r²SCAN+rVV10 run on Al1 Ba3 O1 in Pm3̄m finished: E_form = -1.24 eV/atom
r²SCAN run on Fe1 Ir1 Zn1 in Cmcm finished: E_form = -0.18 eV/atom
r²SCAN run on Ba1 Ga2 Ir1 Pd1 in P4/nmm finished: E_form = -0.62 eV/atom
r²SCAN+rVV10 run on C₅H₆ClNO₄S₂ in P2₁/c finished: E_form = -0.51 eV/atom
r²SCAN+rVV10 run on KBiCl6 in P1 finished: E_form = -1.19 eV/atom
r²SCAN run on Cu1 Ti1 Zr1 in P4/nmm finished: E_form = -0.11 eV/atom
r²SCAN run on Mg3 Pt4 Ta1 in P4/mmm finished: E_form = -0.84 eV/atom
r²SCAN run on Ca2Pd5Au12 in R-3m finished: E_form = -0.33 eV/atom
r²SCAN run on Cu1 Ga1 Ni1 Pt1 in F4̄3m finished: E_form = -0.36 eV/atom
r²SCAN+rVV10 run on Cs1 F2 I1 Tl2 in P2₁/m finished: E_form = -1.84 eV/atom
r²SCAN+U+rVV10 run on Br8 In3 Mn1 Na3 in R3̄m finished: E_form = -1.22 eV/atom
r²SCAN run on F5 Fr1 Pd1 in Imma finished: E_form = -1.93 eV/atom
r²SCAN run on Pt3 Rh1 Si4 Sr2 in P4̄m2 finished: E_form = -0.98 eV/atom
r²SCAN run on Ba3Pd7Sn2 in R-3m finished: E_form = -0.62 eV/atom
r²SCAN run on Ta2CuZn in P4mm finished: E_form = -0.01 eV/atom
r²SCAN run on Ag2Pd14Te9 in I4/m finished: E_form = -0.33 eV/atom
r²SCAN run on P1 Pd1 Sc1 in P2₁/m finished: E_form = -1.33 eV/atom
r²SCAN run on Hf3Zr3Al2 in R32 finished: E_form = -0.20 eV/atom
r²SCAN run on Ba2MgPt4In3 in P-4m2 finished: E_form = -0.79 eV/atom
r²SCAN+U run on YbTiF6 in P-1 finished: E_form = -3.91 eV/atom
r²SCAN run on Bi1 C2 Hf4 Zn1 in P6̄m2 finished: E_form = -0.63 eV/atom
r²SCAN+U run on Li4Ni3SnO8 in C2/m finished: E_form = -1.69 eV/atom
r²SCAN run on Hf3 O12 Yb4 in P1̄ finished: E_form = -3.65 eV/atom
r²SCAN+rVV10 run on C₂₄H₂₄Cl₂N₈O₄Pt in P1̄ finished: E_form = -0.23 eV/atom
r²SCAN+U+rVV10 run on Cl6 Cu1 K2 V1 in C2 finished: E_form = -1.62 eV/atom
r²SCAN run on Ca1 La1 O4 Sr2 in P2/m finished: E_form = -2.99 eV/atom
r²SCAN+rVV10 run on Bi2 K4 Zn1 in C222₁ finished: E_form = -0.47 eV/atom
r²SCAN run on Pt5 Ru1 in C2/m finished: E_form = 0.01 eV/atom
r²SCAN+rVV10 run on C₆H₈FNO₂ in P4₁ finished: E_form = -0.31 eV/atom
r²SCAN run on Ba2 Ga5 Zn1 in Cmcm finished: E_form = -0.45 eV/atom
r²SCAN run on Cd1 Cs2 O4 Th1 in P2/m finished: E_form = -2.27 eV/atom
r²SCAN+rVV10 run on Hg1 Np3 Rb2 S8 in R3m finished: E_form = -1.50 eV/atom